First-principles data

We ran r²SCAN on Cu2RhO2F (space group P21/m) and found that its total magnetic moment per atom is 0.00 μ_B/atom.

When ZrMo2N4 (space group Cmc21) is calculated with r²SCAN, the total magnetic moment per atom is 0.00 μ_B/atom.

When SbTaTe6V (space group P-31c, no. 163) is calculated with r²SCAN+rVV10, the total magnetic moment per atom is 0.00 μ_B/atom.

When Ba2O6PtSi (space group C2/c, no. 15) is calculated with r²SCAN, the total magnetic moment per atom is 0.00 μ_B/atom.

When Ag7BiGe3O12 (space group P312, no. 149) is calculated with r²SCAN+rVV10, the total magnetic moment per atom is 0.00 μ_B/atom.

We ran HSE06+D3 on CsTl3In4Se6 (space group C2/m) and found that its total magnetic moment per atom is 0.00 μ_B/atom.

When Mg3ZrO5 (space group Pc) is calculated with r²SCAN, the total magnetic moment per atom is 0.00 μ_B/atom.

We ran r²SCAN on intermetallic BaV3Au (space group P4/nmm, no. 129) and found that its total magnetic moment per atom is 0.00 μ_B/atom.